First-principles data

| Formula | Case | Method | Remark | Result |
|---|---|---|---|---|
| B3-type Zn0.67Mg0.33O:Y with cation-site occupancies of 4.17% Y and 2.08% compensating vacancies | 0 GPa, Zn29Mg16Y2O48 quasirandom supercell, single configuration | r2SCAN+rVV10 | - | volume per cation site 23.70 Å³ |
| TiN(100) (clean surface) | C atom (bonded to H, C and N; 4.3 Å above the adsorbate-free surface's top heavy atom) of intact adsorbed imidazole, areal coverage of 0.86 per square nanometer | r2SCAN on r2SCAN+rVV10 geometries | - | Bader charge of C (ground state) 0.19 e |
| gaseous Rh(allyl)(CO) | name: (allyl)(carbonyl)rhodium | PBE0-D3(BJ)//ωB97X-D3(BJ) | not checked against measurements | vertical ionization energy 7.55 eV; adiabatic ionization energy 7.38 eV; vertical electron affinity 0.65 eV; adiabatic electron affinity 0.89 eV; anion vertical detachment energy 1.10 eV |
| amorphous Ga-Zn oxide (Ga:Zn = 1:2) | Zn atom (bonded to 4 O at 1.93 to 2.19 Å), defect-free, quenched sample 2 | HSE06 on r2SCAN geometries | such values missed their lab check; a learned potential made the glass | quadrupole coupling C_Q of ⁶⁷Zn 20.7 MHz |
| bare a-InGaZnO4 | surface Zn atom (bonded to 3 O, and to Cl of the adsorbate; 1.7 Å below the adsorbate-free surface's top heavy atom) beside intact adsorbed GaCl3, areal coverage of 0.86 per square nanometer | HSE06 ΔSCF on r2SCAN+rVV10 geometries | its lab check passed, but had no case like this; one small patch, and a learned potential made the glass; partly dissociated, with a bond stretched by over 18% | core-level Zn 2p3/2 binding-energy shift (relative to the substrate's own line) 0.41 eV |
| polar orthorhombic (Pca21) HfO2 with Y on 6.25% of the cation sites and Nb on 6.25% of the cation sites | (001) film at -2% biaxial strain, one quasi-random Hf28Y2Nb2O64 cell | LDA | not checked against measurements | lattice constant a 5.085 Å; lattice constant b 4.889 Å; lattice constant c 5.083 Å |
| Zn solute at the Rh Σ5(210)[001] STGB (fcc) | occupying Rh lattice sites, 3.1 solutes per nm² | PBEsol + Landauer transport | the same calculation in r2SCAN missed its lab check on pure metals' clean boundaries; may not be converged | specific resistance added to the clean boundary's 0.198 fΩ m²; specific resistance 0.516 fΩ m²; mean electron reflection probability 54.7 %; Landauer conductance per area 1.061 ×10¹⁵ S/m² |
| half-Heusler ZrNiBi | structure optimized with r2SCAN | LAK + Boltzmann transport with a constant mean free path | the same calculation in r2SCAN missed its lab check | apparent carrier density from the size of the mean Hall coefficient at 295 K 2.55 ×10²² cm⁻³; Hall mobility at 295 K per nm of mean free path 1.90 cm²/(V s) |
| In-Ga-Zn oxide (amorphous, 3:1:2 metal atomic ratio) | Zn atom (neighbours O at 1.91, 1.93, 1.98 and 1.99 Å; nearest metal In at 3.00 Å), melt-quench model no. 2, without defects | HSE06 ΔSCF on r2SCAN geometries | not checked against measurements; a learned potential made the glass | core-level Zn 2p binding-energy shift (relative to its element's mean in the defect-free film) -0.08 eV |
| Σ19 (116)[1-10] symmetric tilt grain boundary in diamond-cubic Si | - | PBEsol | not checked against measurements; a lower structure may exist; may depend on the cell's size | work of separation 2.19 J/m² |
| gas-phase oxidative addition Rh(C2H4)Cp + HCl → RhH(C2H4)CpCl | - | PBE0-D3(BJ)//ωB97X-D3(BJ) | the same calculation in ωB97M-V missed its lab check on transition metals' reaction enthalpies | reaction enthalpy at 298 K -132.0 kJ/mol |
| baddeleyite-type hafnium oxide | Ru-on-Hf substitution, total magnetic moment 2 μB for q = 0 and 1 μB for q = -1 | DD-r2SCAN | such values missed their lab check | vertical emission energy if radiative (electron capture at charge 0) 2.52 eV; vertical photoionization energy (electron release from charge -1) 4.28 eV |